Calculated properties

gallium mononitride, chromium substitutional on gallium (Cr<sub>Ga</sub>), charge +1, spin 1, about C3v symmetry, nucleus: Ga with 4 N at 1.94 to 1.96 Å, 6.07 Å from the atom with the most spin, mean of 6 alike
functional: PBEsol on HSE06 geometries
quadrupole coupling eQVzz/h of ⁶⁹Ga: 4.22 MHz
net spin on the atom (in its Voronoi cell): 0.000 electrons

beta-Ga2O3 (C2/m), interstitial N, charge +1, spin 1, about Cs symmetry, nucleus: Ga with 4 O at 1.79 to 2.01 Å, 2.69 Å from the atom with the most spin
functional: DD-PBE0 on HSE06 geometries
quadrupole coupling eQVzz/h of ⁶⁹Ga: 74.5 MHz
net spin on the atom (in its Voronoi cell): 0.016 electrons